Computed values

formula  space group  system  method  result  experiment
orthorhombic O$_{5}$RuW  Pmma, No. 51  (110) surface plane, 4.0 Å film  PBEsol  N(E) within ~0.2 eV of E$_{F}$ 0.419 states/eV per atom  -
PdNiZnIn  F-43m  (110) surface, 8.7 Å film  GAM  work function 4.43 eV  -
tetragonal Pd$_{7}$W  I4/mmm, No. 139  Au$_\text{Pd}$ (next to 8 Pd and 4 W), 1 in 28  r2SCAN  N(E) within ~0.4 eV of E$_{F}$ 0.782 states/eV per atom  -
hexagonal BaRuY$_{3}$  P6$_{3}$/mmc, No. 194  -  r2SCAN  unit-cell edge length a 7.907 angstrom; unit-cell parameter c 6.256 angstrom  -
rhombohedral P$_{2}$S$_{6}$V  R3, No. 146  2D form, 1 layer  r2SCAN+D3(BJ)  work function 6.17 eV  -
tetragonal Cu$_{2}$Si  P4/nmm, No. 129  -  r2SCAN  unit-cell edge length a 3.616 angstrom; unit-cell parameter c 5.818 angstrom; ρ 6.774 g/cm³; mean nearest-neighbor separation 2.373 angstrom; average distance d$_{avg}$ from Si to the 9 nearest atoms 2.493 angstrom  -
monoclinic Ca$_{2}$O$_{7}$V$_{2}$  C2/m, No. 12  -  r2SCAN+D3(BJ)  total (electronic + ionic) dielectric constant 8.9  -
tetragonal F$_{3}$InTl  I4/mmm, No. 139  (100) surface plane, 4.3 Å film  r2SCAN  calculated direct gap E$_{g}$,dir 4.218 eV  -
orthorhombic NpPt  Cmcm, No. 63  (010) surface plane, 5.1 Å film  PBEsol+SOC  work function 3.20 eV  -
orthorhombic Al$_{2}$BP$_{3}$  Imm2, No. 44  (100) surface plane, 5.4 Å film  HSE06  ionization potential 5.92 eV  -
orthorhombic MgO$_{3}$V  Cmcm, No. 63  -  TASK  maximum local spin moment 1.132 Bohr magnetons  -
2H-CuO$_{2}$Sc  P6$_{3}$/mmc, No. 194  Gd$_\text{Sc}$, 1 in 8  PBEsol+SOC  calculated largest energy gap near the Fermi level 2.208 eV; calculated E$_{LUMO}$ − E$_{HOMO}$ 2.208 eV  undoped CuO2Sc (phase not stated): optical gap = 3.3 eV